Computed values

Compound; Symmetry; System; Functional; Result
Fe2Co5Ni3; P3m1; Pt(Co) (site 5 of 5), 20% Pt; HSEsol; "density of states within about 0.4 eV of the Fermi level 0.385 states/eV per atom; spin polarisation near the Fermi level -42.78 %; net spin moment of the cell 16.4 μB; largest spin moment on one atom 3.168 μB"
tetragonal YC2; I4/mmm; Ge substituting for C, 1 in 16; hybrid DFT (HSE06); density of states within about 0.4 eV of the Fermi level 0.227 states/eV per atom